DFT (LDA) gives cubic Sc4PS3 (Pm-3m) a formation energy from the elements of -2.15 eV/atom.
DFT-r2SCAN predicts that rhombohedral Pb2Zn3Se3Te2 (R3m) has a formation energy from the elements of -0.53 eV/atom.
r2SCAN+SOC predicts that orthorhombic K4NaLi3S2Se2 (Fmm2) has a formation energy from the elements of -1.38 eV/atom.
DFT-HSE06 gives hexagonal rubidium actinium selenide (RbAcSe2) (P63/mmc) a formation energy from the elements of -2.01 eV/atom.
DFT-PBEsol gives cubic Mg-La-Y-Al compound MgLaYAl (F-43m) a formation energy from the elements of -0.27 eV/atom.
DFT-PBEsol predicts that rhombohedral RbO3Br (R3m) has a formation energy from the elements of -0.77 eV/atom. Experiment gives RbO3Br (R3m) a formation enthalpy of -367.27 kJ/mol (298 K).
PET-OMat-S (machine-learned potential) predicts that MgHg2S3 (Cc) has a formation energy from the elements of -0.55 eV/atom.
DFT-PBEsol gives hexagonal lithium strontium phosphide (LiSrP) (P63/mmc) a formation energy from the elements of -1.00 eV/atom.
DFT-r2SCAN gives HfZnIn2 (P4/mmm) a formation energy from the elements of -0.20 eV/atom.
SCAN gives hexagonal yttrium aluminum carbide (YAl3C3) (P63/mmc) (remark: doubtful: it includes the strain energy of another functional's geometry) a formation energy from the elements of -0.47 eV/atom.
MACE-MPA-0 (machine-learned potential) predicts that Ba2CdGa2O6 (C2/m) has a formation energy from the elements of -2.06 eV/atom.
DFT-HSE06 gives tetragonal LaRh2B2P (I4/mmm) a formation energy from the elements of -0.79 eV/atom.
PET-MAD-S 1.6 (machine-learned potential) gives tetragonal barium ruthenium rhodium germanide (Ba2RuRhGe2) (P-4m2) a formation energy from the elements of -0.65 eV/atom.
DFT-r2SCAN gives Nb6CN2 (P-31m) a formation energy from the elements of -0.91 eV/atom.
SevenNet-0 (machine-learned potential) predicts that rhombohedral TaBSe (R-3m) (remark: doubtful: it includes the strain energy of another functional's geometry) has a formation energy from the elements of -0.70 eV/atom.
DFT (LDA) gives Hf2ZrSe6 (R-3) a formation energy from the elements of -1.34 eV/atom.
DFT-HSE06 gives HfCo2In (Fm-3m) (remark: doubtful) a formation energy from the elements of -0.40 eV/atom.
rSCAN gives rhombohedral cobalt gallium bismuth oxide (Co2GaBiO6) (R3) (remark: not the ground state; doubtful: it includes the strain energy of another functional's geometry) a formation energy from the elements of -1.41 eV/atom.
DFT-r2SCAN predicts that trigonal Sr2CN2F2 (P-3m1) has a formation energy from the elements of -2.39 eV/atom.
PET-OMat-S (machine-learned potential) predicts that monoclinic ordered TaGe0.75Sn0.25 (Pm) has a formation energy from the elements of 0.19 eV/atom.
WC gives cubic hafnium molybdenum nitride (Hf3MoN) (Pm-3m) (remark: doubtful: it includes the strain energy of another functional's geometry) a formation energy from the elements of -0.71 eV/atom.
revTPSS predicts that Pb5CdS6 (C2/m) (remark: doubtful: it includes the strain energy of another functional's geometry) has a formation energy from the elements of -0.55 eV/atom.
DFT-PBEsol gives CoPdNi4 (P3m1) a formation energy from the elements of 0.06 eV/atom.
DFT (LDA) predicts that cubic hafnium tantalum nitride (Hf3TaN) (Pm-3m) has a formation energy from the elements of -0.86 eV/atom.